Calculated properties

r2SCAN+D3(BJ) gives NbMo3Se8 [Pmm2] (+1.5% uniaxial strain along [001]) a longest Nb bond length in the first coordination shell of 2.590 Å and an average transverse strain of -0.316 %.

GGA-PBEsol predicts that Hf2ZrNbO8 [Amm2] (-0.5% biaxial strain in the (010) plane) has a longest Nb bond length in the first coordination shell of 2.315 Å and a perpendicular strain ε⊥ along the (010) normal of 0.411 %.

GGA-PBE gives Nb3VCN3 [Pmm2] (-1% uniaxial strain along [010]) a longest Nb bond length in the first coordination shell of 2.271 Å and an average transverse strain of 0.233 %.

GGA-PBEsol predicts that NbMoO5 [Amm2] (+2.4% biaxial strain in the (001) plane) has a longest Nb bond length in the first coordination shell of 2.021 Å and a perpendicular strain ε⊥ along the (001) normal of -2.105 %.

PBE+D3(BJ) gives NbS2Cl2 [C2/m] (-3.6% uniaxial strain along [001]) a longest Nb bond length in the first coordination shell of 2.879 Å and an average transverse strain of 0.637 %.

GGA-PBE predicts that ordered Ta1.5Nb0.5O5 [Pm] (-0.5% uniaxial strain along [010]) has a longest Nb bond length in the first coordination shell of 2.261 Å and an average transverse strain of 0.050 %.

GGA-PBE predicts that CdZnNbVO7 [P1] has a longest Nb bond length in the first coordination shell of 1.946 Å.

GGA-PBEsol predicts that Nb2CrSe4 [C2/m] (+2% uniaxial strain along [100]) (remark: doubtful) has a longest Nb bond length in the first coordination shell of 2.890 Å and an average transverse strain of -0.512 %.

r²SCAN predicts that TaNbP2 [Pmm2] has a longest Nb bond length in the first coordination shell of 2.540 Å.

r²SCAN predicts that TiTa2NbO8 [Immm] (+3% uniaxial strain along [100]) has a longest Nb bond length in the first coordination shell of 2.061 Å and an average transverse strain of -1.072 %.

GGA-PBEsol gives TiNbO4 [Cmmm] (+1% biaxial strain in the (001) plane) a longest Nb bond length in the first coordination shell of 2.034 Å and a perpendicular strain ε⊥ along the (001) normal of -0.864 %.

GGA-PBE predicts that beta-NbNO (+3% uniaxial strain along [001]) has a longest Nb bond length in the first coordination shell of 2.254 Å and an average transverse strain of -0.629 %.

GGA-PBEsol predicts that Nb3V2N5 [Amm2] (-1% biaxial strain in the (100) plane) has a longest Nb bond length in the first coordination shell of 2.177 Å and a perpendicular strain ε⊥ along the (100) normal of 0.345 %.

GGA-PBE predicts that TiNb3Ru4 [Cmmm] (-2% uniaxial strain along [100]) has a longest Nb bond length in the first coordination shell of 3.287 Å and an average transverse strain of 0.826 %.

PBE+D3(BJ) gives Li2Nb4O11 [C2/m] (at 3 GPa) a longest Nb bond length in the first coordination shell of 2.104 Å and a volumetric strain of -5.128 %.

GGA-PBE gives Ti4NbN5 [C2/m] (-2% uniaxial strain along [100]) a longest Nb bond length in the first coordination shell of 2.182 Å and an average transverse strain of 0.571 %.

GGA-PBEsol gives TaNbCN [Pm] (+2% biaxial strain in the (001) plane) a longest Nb bond length in the first coordination shell of 2.297 Å and a perpendicular strain ε⊥ along the (001) normal of -1.092 %.

r²SCAN predicts that TaNb2N3 [Pmn2_1] (-1.6% biaxial strain in the (001) plane) has a longest Nb bond length in the first coordination shell of 2.234 Å and a perpendicular strain ε⊥ along the (001) normal of 0.928 %.

r²SCAN predicts that NbWMoSi6 [Fmm2] (+1.2% biaxial strain in the (001) plane) has a longest Nb bond length in the first coordination shell of 2.683 Å and a perpendicular strain ε⊥ along the (001) normal of -0.379 %.

GGA-PBEsol gives AsNbO4 [Pna2_1] (+1.6% uniaxial strain along [001]) a longest Nb bond length in the first coordination shell of 2.243 Å and an average transverse strain of -0.227 %.

GGA-PBEsol predicts that NbW4 [Fmmm] (-1% uniaxial strain along [010]) has a longest Nb bond length in the first coordination shell of 2.808 Å and an average transverse strain of 0.311 %.

GGA-PBE gives TaVNb2O10 [P1] (-4.5% biaxial strain in the (010) plane) a longest Nb bond length in the first coordination shell of 2.220 Å and a perpendicular strain ε⊥ along the (010) normal of 4.649 %.

GGA-PBEsol predicts that Nb3CrN4 [Imm2] (-1.5% biaxial strain in the (010) plane) has a longest Nb bond length in the first coordination shell of 2.236 Å and a perpendicular strain ε⊥ along the (010) normal of 0.644 %.

GGA-PBEsol gives HfZrNb2O8 [Pmm2] (+1% biaxial strain in the (001) plane) a longest Nb bond length in the first coordination shell of 2.364 Å and a perpendicular strain ε⊥ along the (001) normal of -0.612 %.

GGA-PBEsol predicts that NbCoAl [Amm2] (-0.5% uniaxial strain along [010]) has a longest Nb bond length in the first coordination shell of 3.252 Å and an average transverse strain of 0.110 %.

PBE+D3(BJ) gives Ta2NbTe6 [Cm] (+1.5% biaxial strain in the (100) plane) a longest Nb bond length in the first coordination shell of 2.898 Å and a perpendicular strain ε⊥ along the (100) normal of -1.465 %.

GGA-PBEsol gives NbW3 [Cmmm] (+3% biaxial strain in the (001) plane) a longest Nb bond length in the first coordination shell of 2.831 Å and a perpendicular strain ε⊥ along the (001) normal of -2.604 %.

r²SCAN predicts that ordered NbAs0.5P0.5 [Cc] (+0.8% biaxial strain in the (001) plane) has a longest Nb bond length in the first coordination shell of 2.651 Å and a perpendicular strain ε⊥ along the (001) normal of -0.856 %.

r²SCAN predicts that Nb3MoO8 [Cmmm] (-1% biaxial strain in the (100) plane) has a longest Nb bond length in the first coordination shell of 2.107 Å and a perpendicular strain ε⊥ along the (100) normal of 0.547 %.

DFT-LDA predicts that TiNbSi2 [Pmmm] (-3% uniaxial strain along [010]) has a longest Nb bond length in the first coordination shell of 2.875 Å and an average transverse strain of 1.270 %.

GGA-PBEsol gives VNbO4 [Cmmm] (-3% uniaxial strain along [100]) a longest Nb bond length in the first coordination shell of 2.011 Å and an average transverse strain of 0.768 %.

GGA-PBEsol predicts that ordered Ta0.25Nb0.75P [C2] (-3% biaxial strain in the (010) plane) has a longest Nb bond length in the first coordination shell of 2.501 Å and a perpendicular strain ε⊥ along the (010) normal of 3.053 %.